Computed values

With PBE0-D3(BJ), we obtain for the gas-phase reaction InH2Et → InH2 + Et a length of the In-C bond to the dissociating ligand before dissociation of 2.166 Å, a Σ(Wiberg-Mayer bond orders) to the leaving ligand of 0.87, a reciprocal of the compliance constant of the bond that breaks of 184 N/m, an atoms-in-molecules (AIM) charge on the leaving ligand in the reactant of -0.37 e and an electronic bond dissociation energy without fragment relaxation of 284 kJ mol⁻¹.
With PBE0-D3(BJ), we obtain for the gas-phase reaction In(dmp) → In + dmp (dmp: 3-dimethylaminopropyl) a length of the In-C bond to the dissociating ligand before dissociation of 2.276 Å, a length of the In-N bond to the dissociating ligand before dissociation of 2.573 Å, a Σ(Wiberg-Mayer bond orders) to the leaving ligand of 1.10, an atoms-in-molecules (AIM) charge on the leaving ligand in the reactant of -0.47 e and an electronic bond dissociation energy without fragment relaxation of 298 kJ mol⁻¹.
With PBE0-D3(BJ), we obtain for the gas-phase reaction InHEt2 → InHEt + Et a length of the In-C bond to the dissociating ligand before dissociation of 2.173 Å, a Σ(Wiberg-Mayer bond orders) to the leaving ligand of 0.85, a reciprocal of the compliance constant of the bond that breaks of 179 N/m, an atoms-in-molecules (AIM) charge on the leaving ligand in the reactant of -0.39 e and an electronic bond dissociation energy without fragment relaxation of 280 kJ mol⁻¹.
Calculations on the gas-phase reaction InMe2(nPr) → InMe2 + nPr with PBE0-D3(BJ) yield a length of the In-C bond to the dissociating ligand before dissociation of 2.177 Å, a Σ(Wiberg-Mayer bond orders) to the leaving ligand of 0.83, a reciprocal of the compliance constant of the bond that breaks of 176 N/m, an atoms-in-molecules (AIM) charge on the leaving ligand in the reactant of -0.39 e and an electronic bond dissociation energy without fragment relaxation of 284 kJ mol⁻¹.